[r2SCAN] Li7SbTe2 (015) surface (Imm2): surface energy γ = 0.35 J m⁻²
[r2SCAN] dinickel phosphide (Ni2P) (P-62m), (11-21) slab, non-spin-polarized: surface energy γ = 1.06 J m⁻²
[r2SCAN] vanadium(III) nitride (VN) (P6_3/mmc), (10-12) slab: surface energy γ = 3.00 J m⁻²
[r2SCAN] BeCaO2 (110) surface (I-42d): surface energy γ = 0.64 J m⁻²
[r2SCAN] ScVIr5SnB2 (Pmc21), (102) surface: surface energy γ = 2.02 J m⁻²
[r2SCAN] Cu3O4 (Fm-3m), (111) surface: surface energy γ = 0.72 J m⁻²
[r2SCAN] Cu2Sc3S3 (I4/mmm), (110) surface (remark: perhaps lowered by a distortion): surface energy γ = 0.48 J m⁻²
[r2SCAN] Cu4MgY (10-12) surface (P6_3mc): surface energy γ = 1.45 J m⁻²
[r2SCAN] WMn2CuN4 (123) surface (I-4): surface energy γ = 1.44 J m⁻²
[r2SCAN+rVV10] ZnSnSb2 (I-42d), (102) surface: surface energy γ = 0.68 J m⁻²
[r2SCAN] fluorite-type titanium(II) hydride (110) surface: surface energy γ = 1.58 J m⁻²
[PBEsol] Sn4Mn8Nb3Ta (100) surface (Pm-3m): surface energy γ = 2.04 J m⁻²
[r2SCAN] MoFeCsO5 (001) surface (P2_12_12_1): surface energy γ = 0.46 J m⁻²
[r2SCAN+rVV10] MnMo2B2 (221) surface (P4/mbm): surface energy γ = 3.63 J m⁻²
[r2SCAN] N2H8KSiF7 (010) surface (P2_12_12_1) (remark: perhaps lowered by a distortion): surface energy γ = 0.32 J m⁻²
[r2SCAN] Ca3(BO3)2 (R-3c), (0001) surface: surface energy γ = 0.68 J m⁻²
[r2SCAN] orthorhombic lithium gallium disulfide (120) surface: surface energy γ = 0.57 J m⁻²
[r2SCAN] Cr3Si-type Nb3Si (310) surface: surface energy γ = 2.28 J m⁻²
[r2SCAN] MgLi6I8 (210) surface (Fm-3m): surface energy γ = 0.18 J m⁻²
[r2SCAN] V6ZnIn (P4/mmm), (113) surface: surface energy γ = 2.09 J m⁻²
[r2SCAN] Ge5Si3O16 (10-10) surface (P3_121): surface energy γ = 1.27 J m⁻²
[r2SCAN] C15 Co2Y (111) surface: surface energy γ = 1.37 J m⁻²
[r2SCAN] potassium monoferrite (KFeO2) (Cc), (100) slab: surface energy γ = 0.60 J m⁻²
[r2SCAN] Fe4Ge3Si (10-11) surface (R3): surface energy γ = 1.28 J m⁻²
[r2SCAN] MnN (F-43m), (331) surface: surface energy γ = 1.32 J m⁻²
[r2SCAN] VTiNd2O6 (31-1) surface (C2/m): surface energy γ = 1.32 J m⁻²
[r2SCAN+D4] Zn2V (11-20) surface (P6/mmm): surface energy γ = 1.79 J m⁻²
[r2SCAN+rVV10] As2Se2S (C2/m), (20-1) surface: surface energy γ = 0.31 J m⁻²
[r2SCAN] BaSO4 (P6222), (10-10) surface: surface energy γ = 0.31 J m⁻²
[r2SCAN] BaCrS3 (Immm), (112) surface: surface energy γ = 0.20 J m⁻²
[r2SCAN] Cr4InGeC2 (P63/mmc), (0001) surface: surface energy γ = 1.38 J m⁻²
[r2SCAN] BeNiW (210) surface (Pnma), non-spin-polarized: surface energy γ = 3.25 J m⁻²